{Ca11Tb1}[Hf7Mg1](Al7Si5)O48:Ce by PBEsol -> lattice constant of the host 12.354 Å
{Ca8Lu3Y1}[Hf8](Al12)O48 (dopant: Ce) by PBEsol -> lattice constant of the host 12.365 Å
{Ca8Lu4}[Hf8](Al12)O48:Ce by VASP (LDA) -> lattice constant of the host 12.242 Å, emission energy 2.878 eV, vibrational width at 300 K 200 meV